Calculated properties

- ZrSiC2 [P63mc]: DFT (PBEsol) (remark: without LO-TO splitting) ω_max(Γ) 799 cm⁻¹
- half-Heusler LuPtBi [F-43m]: r2SCAN meta-GGA (remark: without LO-TO splitting) ω_max(Γ) 127 cm⁻¹